Calculated properties

[rev-vdW-DF2//r²SCAN+rVV10] clean Mo(110), inhibitor layer of pinacolborane (bound by HBpin → BC6H12O2* + ½ H2), 1.54 nm² supercell (remark: r2SCAN+rVV10 missed its lab check on layers' densities and losses; its electronic state is in doubt; this form may be reached only by further steps): reaction energy per newly adsorbed molecule as the surface density rises from 2.6 to 3.3 molecules/nm² = 4.12 eV
[rev-vdW-DF2] β-Si3N4(0001) substrate with 6.0 OH sites/nm² and 6.0 NH sites/nm², ordered monolayer of the silanetriol C2H8O3Si (O-H* + R-Si(OH)3 → O-Si(OH)2R* + H2O, R = ethyl) (remark: not checked against measurements; the silanes aren't cross-linked; a small difference, which magnifies errors): grafting energy per additional molecule between grafting densities of 2.00 and 4.00 nm⁻² (negative = favourable) = -0.5 eV